DFT results

hexagonal La2O3, migration of the Sn_La–V_La pair, -2 charge state
functional: RPA+ on HSE06's orbitals
remark: this method missed its lab check
migration energy barrier Em within the (0 0 1) plane: 1.84 eV

GaN, interstitial Fe diffusion, +1 charge state, unpaired electrons: 3
functional: DFT-r2SCAN
2D migration barrier in the (0 0 1) plane: 0.83 eV
upper bound for the barrier height of long-range 3-D migration: 1.44 eV

β-Si3N4, interstitial Ag diffusion, neutral, unpaired electrons: 1
functional: DFT-r2SCAN
migration energy (Em) parallel to [0 0 1]: 0.09 eV

hexagonal BN, interstitial Cr diffusion, +1 charge state, unpaired electrons: 5
functional: DFT-HSE06
2D migration barrier in the (0 0 1) plane: 0.13 eV

ordered zinc-blende In0.5Ga0.5As, interstitial K diffusion, +1 charge state
functional: RPA+ on HSE06's orbitals
remark: The program warned of gap_may_close
ΔEm for three-dimensional migration: 1.02 eV

garnet Y3Al5O12, interstitial Ni diffusion, +2 charge state, unpaired electrons: 2
functional: DFT-r2SCAN
ΔEm for 3D migration: 0.80 eV

rhombohedral LiTaO3, O vacancy diffusion, +2 charge state
functional: RPA+ on HSE06's orbitals
remark: not checked against measurements
hopping barrier ΔE_mig (single hop, 3rd shortest distance, d = 2.83 Å): 1.01 eV

GaSb, interstitial W diffusion, neutral
functional: DFT-r2SCAN
remark: At the highest saddle the closed shell isn't the lowest electronic state; If the spin changes on the way, to 2 unpaired electrons, the barrier in r2SCAN in the smaller cell could be as low as 1.24 eV; In r2SCAN, in the smaller cell, this record's own spin lies at only 1.50 eV at the highest saddle of the path with 2 unpaired electrons; If the spin changes on the way, to 4 unpaired electrons, the barrier in HSE06 could be as low as 1.10 eV
ΔEm for three-dimensional migration: 1.81 eV

α-quartz SiO2, interstitial Au diffusion, +1 charge state
functional: DFT-HSE06
migration energy (Em) parallel to [0 0 1]: 0.28 eV

bulk 2H-WSe2, migration of the N_Se–V_Se pair, +1 charge state
functional: DFT-r2SCAN
2D migration barrier in the (0 0 1) plane: 3.44 eV
peak energy of the highest guest-atom jump: 3.44 eV

MgO, interstitial Zn diffusion, neutral
functional: DFT-HSE06
ΔEm for 3D migration: 0.87 eV

HfO2 (space group Pca21), N migration by the interstitial mechanism, polar orthorhombic, charge -3
functional: DFT-r2SCAN
remark: r2SCAN's barrier changed by -0.35 eV from the smaller supercell to the larger, so it may not be converged in the cell's size
migration energy (Em) parallel to [0 0 1]: 1.28 eV
upper-bound migration energy Em parallel to the (0 1 0) plane: 1.44 eV
upper bound for the barrier height of long-range 3-D migration: 2.15 eV

WS2 (space group P63/mmc), Sn migration by the interstitial mechanism, bulk 2H, charge +2
functional: DFT-r2SCAN
remark: r2SCAN's barrier changed by -0.31 eV from the smaller supercell to the larger, so it may not be converged in the cell's size
2D migration barrier in the (0 0 1) plane: 1.40 eV

α-quartz GeO2, interstitial Ca diffusion, +2 charge state
functional: DFT-r2SCAN
migration energy (Em) parallel to [0 0 1]: 0.34 eV
upper bound for the barrier height of long-range 3-D migration: 1.76 eV

Bi2O2S (space group Pnnm), Bi migration by the vacancy mechanism, charge: 3, path: the easiest
functional: r²SCAN on a learned potential's paths
E_mig: 2.08 eV

rhombohedral LaAlO3, interstitial Ti diffusion, +4 charge state
functional: DFT-HSE06
remark: In r2SCAN a form with the displaced host atom further from the guest, or the host further rearranged, lies up to 0.3 eV below the lowest compact form
ΔEm for 3D migration: 2.42 eV